Within r2SCAN, TlFeS2 in C2/m, No. 12 is found to have an electron band mass of 3.56 m0.

Within r2SCAN, TlCrGeS4 in Pm, No. 6 is found to have an electron band mass of 0.87 m0.

PbZnGeSe4 in I222, No. 23 (carriers: electrons) was studied in HSE06 with spin-orbit coupling where it matters, where its electron band mass equals 0.24 m0.

Li2CN2 in I4/mmm, No. 139 was studied in r2SCAN, where its electron band mass equals 0.75 m0.

SrCdSn2O6 in C2/m, No. 12 was studied in r2SCAN, where its electron band mass equals 0.37 m0.

Within r2SCAN, CdGaPS in Pmn2_1, No. 31 is found to have an electron band mass of 0.14 m0.

LiCaFeN2 in C2/m, No. 12 was studied in r2SCAN, where its electron band mass equals 2.23 m0.

Within r²SCAN+rVV10, Mg2GaTe2I3 in P3m1, No. 156 is found to have an electron band mass of 0.21 m0.

ZrRhBi in F-43m was studied in r²SCAN+D4, where its electron band mass equals 1.31 m0.

SrCaSn in Pnma was studied in r²SCAN+rVV10, where its electron band mass equals 0.26 m0.

SrIn2P2 in P63/mmc was studied in r²SCAN+rVV10, where its electron band mass equals 0.12 m0.

Within r2SCAN, AlAsO4 in I4_1md, No. 109 is found to have an electron band mass of 0.36 m0.